Computed values

Crystal & Symmetry & System & Functional & Remark & Result \\
\hline
extra Ag atom in organosilicate glass (SiCOH) with one methyl group to each Si & - & charge -1, Fermi level at mid-gap, mean over cells' lowest sites & DD-PBE0 on r2SCAN geometries & not checked against measurements; the glass is a bond-switching model & solution energy (against a free Ag atom) 2.24 eV \\
PtAl2 & Fm-3m & Ni on Pt's site, rich limits set by the pure elements or spontaneous vacancies, ignoring other compounds & PBEsol on r2SCAN geometries & not checked against measurements & solution energy (Pt-rich, Ni from bulk Ni) 1.37 eV; solution energy (Al-rich, Ni from bulk Ni) -1.22 eV \\
TaN (tantalum nitride) & P-6m2 & Ga(N) & PBEsol on r2SCAN geometries & not checked against measurements; may not be converged with the cell's size & solution energy (against bulk Ga and N2) 8.43 eV \\
ZrSiO4 in the amorphous state & - & one H2O molecule, at one cell's lowest site, centred 1.96 Å from the nearest atom of the undisturbed glass, closest contact H to O 1.60 Å & rev-vdW-DF2 on r2SCAN+rVV10 geometries & not checked against measurements; a learned potential made the glass; bonds of the glass change; for the intact gas, which may also react with the glass & solution energy (from the free gas, negative if bound) -1.14 eV \\
Ti2CN & I4_1/amd & Cl at a vacancy trap on the Ti sublattice, Cl next to 5 Ti and 4 C and 5 N, host C displaced off the lattice sites, including the vacancy's formation, Cl taken from HCl with release of H2, removed Ti referred to the pure element & RPBE on rescaled r2SCAN geometries & not checked against measurements & solution energy (without zero-point energy) 7.16 eV; solution energy (with zero-point energy from r2SCAN) 7.18 eV \\
Nb (niobium) & Im-3m & one chlorine atom captured by a single vacancy, Cl next to 5 Nb, including the vacancy's formation, Cl taken from Cl2 gas & r2SCAN+rVV10 on rescaled r2SCAN geometries & not checked against measurements & solution energy (without zero-point energy) 0.78 eV; solution energy (with zero-point energy from r2SCAN) 0.80 eV \\
lanthanum interstitial in amorphous Ti35Al15N50 & - & relaxed from the largest voids, mean over sites & PBEsol on r2SCAN geometries & not checked against measurements; a learned potential made the glass; an estimate, as the glass settled further at some sites & solution energy (against bulk La) -0.70 eV \\
Ta4N5 & I4/m & H(i), most stable site, H taken from H2 gas & r2SCAN+rVV10 on rescaled r2SCAN geometries & not checked against measurements & solution energy (without zero-point energy) 1.18 eV; solution energy (with zero-point energy from r2SCAN) 1.35 eV \\
amorphous GeS2 & - & one triplet O2 molecule, at one cell's lowest site, centred 3.28 Å from the nearest atom of the undisturbed glass, closest contact O to Ge 3.02 Å & PBE0-D3(BJ) on r2SCAN+rVV10 geometries & not checked against measurements; a learned potential made the glass; the search can miss sites where the gas takes an electron or reacts & solution energy (from the free gas, negative if bound) -0.14 eV \\
amorphous HfAl2O5 & - & one triplet O2 molecule, at one cell's lowest site, centred 2.04 Å from the nearest atom of the undisturbed glass, closest contact O to O 2.21 Å & r2SCAN on r2SCAN+rVV10 geometries & not checked against measurements; a learned potential made the glass; bonds of the glass change; the search can miss sites where the gas takes an electron or reacts; the gas is partly an ion, which semilocal DFT favours; some of the gas's spin passes to the glass & solution energy (from the free gas, negative if bound) 1.88 eV \\
VN & P-6m2 & interstitial Ta & RPBE on r2SCAN geometries & not checked against measurements; it pushes an atom of V off its site & solution energy (against bulk Ta) 9.15 eV \\
RuAl (ruthenium aluminide) & Pm-3m & In(Al), rich limits set by the pure elements or spontaneous vacancies, ignoring other compounds & r²SCAN & not checked against measurements & solution energy (Ru-rich, In from bulk In) 0.63 eV; solution energy (Al-rich, In from bulk In) 2.05 eV \\
platinum interstitial in amorphous W39Si23N38 & - & relaxed from the largest voids, mean over sites & PBEsol on r2SCAN geometries & not checked against measurements; a learned potential made the glass & solution energy (against bulk Pt) -0.06 eV \\
BSG (Si30B8O72, B:Si = 4:15) & - & one CO2 molecule, at one cell's lowest site, centred 3.32 Å from the nearest atom of the undisturbed glass, closest contact O to O 3.08 Å & r2SCAN on r2SCAN+rVV10 geometries & not checked against measurements; the glass is a bond-switching model & solution energy (from the free gas, negative if bound) -0.17 eV \\
V2AlC (vanadium aluminum carbide) & P6_3/mmc & Re(V) & RPBE on r2SCAN geometries & not checked against measurements & solution energy (against bulk Re and bulk V) 0.92 eV \\
HfC (hafnium carbide) & Fm-3m & Re(Hf), rich limits set by the pure elements or spontaneous vacancies, ignoring other compounds & r²SCAN & not checked against measurements & solution energy (Hf-rich, Re from bulk Re) 2.53 eV; solution energy (C-rich, Re from bulk Re) 1.08 eV \\
MoP (molybdenum phosphide) & P-6m2 & Ge(i) & r²SCAN & not checked against measurements; it pushes an atom of P off its site & solution energy (against bulk Ge) 5.96 eV \\
WC (tungsten carbide) & P-6m2 & Br at a vacancy trap on the W sublattice, Br next to 6 C and 2 W, including the vacancy's formation, Br taken from HBr with release of H2, removed W referred to the pure element & r²SCAN & not checked against measurements & solution energy (without zero-point energy) 10.07 eV; solution energy (with zero-point energy) 10.07 eV \\
Ni2Al3 & P-3m1 & Ga(Ni), rich limits set by the pure elements or spontaneous vacancies, ignoring other compounds & optB86b-vdW on r2SCAN geometries & not checked against measurements & solution energy (Ni-rich, Ga from bulk Ga) 1.62 eV; solution energy (Al-rich, Ga from bulk Ga) 0.08 eV \\
palladium interstitial in amorphous Ru37Ta37N26 & - & relaxed from the largest voids, mean over sites & RPBE on r2SCAN geometries & not checked against measurements; a learned potential made the glass & solution energy (against bulk Pd) 0.81 eV \\
Nb2O5 in the amorphous state & - & one Kr atom, at one cell's lowest site, centred 2.88 Å from the nearest atom of the undisturbed glass, closest contact Kr to O 2.97 Å & rev-vdW-DF2 on r2SCAN+rVV10 geometries & not checked against measurements; a learned potential made the glass & solution energy (from the free gas, negative if bound) -0.02 eV \\
TaC (tantalum carbide) & Fm-3m & Nb(Ta), rich limits set by the pure elements or spontaneous vacancies, ignoring other compounds & PBEsol on r2SCAN geometries & not checked against measurements & solution energy (Ta-rich, Nb from bulk Nb) -0.87 eV; solution energy (C-rich, Nb from bulk Nb) -1.30 eV \\
Nb2N (diniobium nitride) & P-31m & O(i), most stable site, O next to 6 Nb and 2 N, O taken from H2O with release of H2 & PBEsol on rescaled r2SCAN geometries & not checked against measurements & solution energy (without zero-point energy) 0.03 eV; solution energy (with zero-point energy from r2SCAN) -0.19 eV \\
GeO2 in the amorphous state & - & one NH3 molecule, at one cell's lowest site, centred 2.45 Å from the nearest atom of the undisturbed glass, closest contact H to O 1.96 Å & r2SCAN on r2SCAN+rVV10 geometries & not checked against measurements; a learned potential made the glass & solution energy (from the free gas, negative if bound) -1.14 eV \\